First-principles data

* c-silicon, Na_i center, tetrahedral Td center with net charge +1: PBEsol at r²SCAN's lattice (remark: may depend on the cell's size and k-points) mean distance from Na to 4 Si neighbours (for the defect's Na) 2.513 Å